## AsBaBiSb [Cm, #8]
vdW-DF-cx results
remark: doubtful: it includes the strain energy of another functional's geometry
energy of mixing from BaAs2Bi and BaSb2Bi in the C2/m structure: 6.820 meV/atom